PBEsol predicts that lead incorporated on the lithium sublattice (PbLi) in RbLiO [P63/mmc] (1 of 8 replaced) has an energy of substitution of 3.01 eV.

PET-OMat-S+D3(BJ) (machine-learned potential) gives copper incorporated on the cadmium sublattice (CuCd) in ordered Mg0.75Cd0.25S [R3m] ((111)-oriented, in-plane biaxial strain of -1.5%, 1 of 4 sites doped) an energy of substitution of 1.52 eV.

PBEsol gives I substituting for Se in a sheet of WSSe (1 in 12) (remark: doubtful) an energy of substitution of 2.07 eV.

PBE gives Na substituting for Li in LiH [Fm-3m] (1 in 27) an energy of substitution of 0.90 eV.

PBE+D3(BJ) predicts that sulfur incorporated on the nitrogen sublattice (SN) (site 4 of 4) in ordered Al0.25Ga0.75N [P3m1] (1 of 16 replaced) (remark: doubtful: it includes the strain energy of another functional's geometry) has an energy of substitution of 2.10 eV.

PBE predicts that copper incorporated on the cobalt sublattice (CuCo) in fluorite-type CoSi2 [Fm-3m] (1 of 8 replaced) has an energy of substitution of 1.41 eV.

PBEsol gives Bi substituting for Se in Sn2S3Se [R-3m] (1 in 4) (remark: doubtful) an energy of substitution of 1.47 eV.

LAK gives yttrium incorporated on the gadolinium sublattice (YGd) in alpha-GdB3O6 (1 of 4 replaced) (remark: doubtful: it includes the strain energy of another functional's geometry) an energy of substitution of -0.27 eV.

rev-vdW-DF2 gives selenium incorporated on the tellurium sublattice (SeTe) in WZrS2Te2 [P-6m2] (1 of 8 replaced) (remark: doubtful: it includes the strain energy of another functional's geometry) an energy of substitution of -0.75 eV.

r²SCAN gives gallium incorporated on the silicon sublattice (GaSi) (next to 2 Ni, 1 Pd and 4 Pt) in Pt3Pd2Ni3Si4 [Pm] (1 of 8 replaced) an energy of substitution of 0.37 eV.

MACE-MPA-0 (machine-learned potential) gives arsenic incorporated on the selenium sublattice (AsSe) in NaLaOSe [R3m] (1 of 13 replaced) an energy of substitution of 2.35 eV.

r²SCAN predicts that antimony incorporated on the ruthenium sublattice (SbRu) in rutile RuO2 (1 of 8 replaced) (remark: doubtful: it includes the strain energy of another functional's geometry) has an energy of substitution of -0.96 eV.

PBE gives nitrogen incorporated on the sulfur sublattice (NS) (next to 3 Cd and 1 Zn) in ordered Cd0.75Zn0.25Se0.25S0.75 [Pmm2] (1 of 12 replaced) an energy of substitution of 3.68 eV.

PBE+D3(BJ) gives barium incorporated on the strontium sublattice (BaSr) in SrCu2O2 [Fddd] (1 of 6 replaced) (remark: doubtful: it includes the strain energy of another functional's geometry) an energy of substitution of 0.29 eV.

rev-vdW-DF2 gives antimony incorporated on the tungsten sublattice (SbW) (site 2 of 2) in ordered W0.75Mo0.25Se2 [P-6m2] (1 of 9 replaced) an energy of substitution of 4.15 eV.

PBEsol predicts that titanium incorporated on the scandium sublattice (TiSc) (site 1 of 3) in YSc3O6 [R3] (1 of 12 replaced) has an energy of substitution of 2.06 eV.

MACE-MPA-0 (machine-learned potential) predicts that antimony incorporated on the tellurium sublattice (SbTe) (site 1 of 2) in ordered PbS0.2Se0.4Te0.4 [Cm] (1 of 6 replaced) has an energy of substitution of 1.27 eV.

SevenNet-l3i5 (machine-learned potential) gives tin incorporated on the niobium sublattice (SnNb) in LaNbO4 [I41/a] (1 of 4 replaced) an energy of substitution of 5.42 eV.

LDA gives aluminum incorporated on the mercury sublattice (AlHg) in MgPtHgSi [P63mc] (1 of 8 replaced) (remark: doubtful: it includes the strain energy of another functional's geometry) an energy of substitution of 1.25 eV.

PBEsol gives zinc incorporated on the gallium sublattice (ZnGa) (site 3 of 3) in ordered Ga0.5Al0.5As [P3m1] (1 of 9 replaced) an energy of substitution of 0.79 eV.

PBEsol gives sulfur incorporated on the selenium sublattice (SSe) in ordered CdSe0.5Te0.5 [P3m1] (1 of 9 replaced) an energy of substitution of 0.00 eV.

PET-OMat-S (machine-learned potential) predicts that tungsten incorporated on the titanium sublattice (WTi) in CrTiN2 [R-3m] (1 of 7 replaced) has an energy of substitution of 3.68 eV.

PBE predicts that gallium incorporated on the germanium sublattice (GaGe) in ordered Ge1.5Si1.5N4 [R-3m] (1 of 6 replaced) has an energy of substitution of 0.85 eV.

PET-OMAD-S (machine-learned potential) gives rubidium incorporated on the barium sublattice (RbBa) in cubic BaSnO3 [Pm-3m] (1 of 7 replaced) an energy of substitution of 3.75 eV.